Within r2SCAN ΔSCF on r2SCAN+rVV10 geometries, a surface Mo atom (bonded to H and 10 Mo; level with the adsorbate-free surface's top heavy atom; one of 2 alike) beside reacted HF (split into F (on Mo) and H (on Mo)) on bare Mo(110) (coverage 0.89 per nm²) (remark: its lab check passed, but had no case like this; other products may be lower) is found to have a core-level Mo 3d5/2 binding energy (from the Fermi level, calibrated to one measured line) of 227.76 eV, a core-level Mo 3d5/2 binding-energy shift (relative to the substrate's own line) of -0.14 eV, an initial-state part of the Mo 3d5/2 shift (relative to the substrate's own line) of -0.05 eV and a final-state (screening) part of the Mo 3d5/2 shift (relative to the substrate's own line) of -0.09 eV.